According to r2SCAN with the coupling to phonons, Ti3ZnO (Cmcm) has a Sommerfeld coefficient γ in r2SCAN, with any correction for spin-orbit coupling of 9.95 mJ/(mol K²). At the Eliashberg theory (on r2SCAN's linear response, with PBEsol's spin-orbit correction) level, BaTa4O6 (#123) shows a Sommerfeld coefficient γ in r2SCAN, with any correction for spin-orbit coupling of 5.28 mJ/(mol K²), a superconducting temperature by anisotropic Eliashberg theory in r2SCAN, with any correction for spin-orbit coupling of 0.0 K, an electron-phonon coupling λ of 0.23, a superconducting temperature by isotropic Eliashberg theory of 0.0 K, a product of λ and the phonons' mean square energy in r2SCAN, with any correction for spin-orbit coupling of 306 meV² and a logarithmic mean energy of the phonons that couple in r2SCAN, with any correction for spin-orbit coupling of 27.0 meV.